Computed values

crystal	case	method	remark	Fermi-referenced Mo 3d5/2 XPS binding energy calibrated to a single measured peak [eV]	Mo 3d5/2 core-level shift with respect to the substrate line [eV]
adsorbate-free Mo (110) facet	surface Mo atom (bonded to 10 Mo, and to Cl of the adsorbate; level with the adsorbate-free surface's top heavy atom; one of 3 alike) beside the adsorbed product of the step SiH2Cl* → SiH2* + Cl* (earlier: SiH2Cl2 dissociates at its bond to Cl), adsorbate coverage of 0.89 per nm²	RPBE ΔSCF on r2SCAN+rVV10 geometries	its lab check passed, but had no case like this; the product may have lower forms	227.76	-0.14